Formula, Space group, System, Theory, Remark, Seebeck coefficient at 900 K and a carrier concentration of 1e+18 cm⁻³ [μV K⁻¹], Seebeck coefficient at 900 K and a carrier concentration of 1e+19 cm⁻³ [μV K⁻¹], Seebeck coefficient at 900 K and a carrier concentration of 1e+20 cm⁻³ [μV K⁻¹], Seebeck coefficient at 900 K and a carrier concentration of 1e+21 cm⁻³ [μV K⁻¹]
Ag3CuS2, "I4_1/a, tetragonal", holes in the valence band, r2SCAN + SOC, "The undoped crystal's own electrons and holes change the coefficient by 10 μV/K or more up to 10¹⁸ per cm³ at 900 K, and the second set's often at heavier doping and lower temperature too. Those values hang on the gap, and on giving electrons and holes the same relaxation time. r2SCAN usually makes a gap too narrow. HSE06 gives these bands a gap of 1.94 eV", 748, 602, 404, 208
CaZrO3, "Cmcm, orthorhombic", electron carriers, r2SCAN + SOC, -, -624, -426, -237, -104
Sr2Zr3O8, "C2/m, monoclinic", electron carriers, HSE06 + SOC, -, -702, -504, -310, -143
SrCd2P2, P-3m1, holes, HSE06 + SOC, -, 648, 450, 259, 100